DFT results

According to AM05, zinc-blende BaS has a speed of sound (longitudinal, polycrystalline) of 3.308 km s⁻¹, an aggregate shear-wave velocity V$_S$ of 1.137 km s⁻¹ and a Θ$_D$ (elastic) of 110.1 K.
According to PET-OMat-S (machine-learned potential), Ni$_{\mathrm{Si}}$ in cubic BaSi$_2$ (1/16 substitution) has a substitution energy of -0.62 eV.
According to rVV10, WMoS2Se2 in P2/m (remark: without LO-TO splitting) has an ω$_{max}$(Γ) of 410 cm-1.
At the PET-OMAD-S (machine-learned potential) level, Bi$_{\mathrm{Ta}}$ in TiTaSn$_4$ in I4/mcm (1/4 substitution) shows a substitution energy of 1.01 eV.